Computed values

PBEsol run on InNZr2 (11-20) in R-3m, #166, 9.8 Å slab finished: surface energy = 1.8 J/m2
HISS run on Ba4Zn2In in R-3m, (11-20) surface, 8.6 Å film (remark: doubtful: it includes the strain energy of another functional's geometry) finished: surface energy = 0.4 J/m2